DFT results

(112̄6) twin boundary of WC-structured MoP by DFT (PBEsol) (remark: not checked against measurements) -> work of separation into two free surfaces 3.49 J/m^2
amorphous InGaZnO₄ (a-InGaZnO₄), O atom (of a hydroxyl; neighbours Zn at 2.00 Å (which has 5 O), Zn at 2.07 Å (4 O), In at 2.16 Å (6 O); H at 0.994 Å; 0.99 Å from the defect) at interstitial H (charge +1; as a hydroxyl; nearest metals Zn at 2.3 Å, Zn at 2.4 Å, Zn at 2.5 Å, In at 2.5 Å and In at 2.7 Å), 1 eV broadening, energy scale calibrated to ZnO's measured peak by r2SCAN with a full core hole (remark: not checked against measurements; a learned potential made the glass) -> peak absorption cross section at the oxygen K edge (1st peak out of 2) 1.12 Mb, O K-edge XAS peak cross-section (peak 2 of 2) 1.31 Mb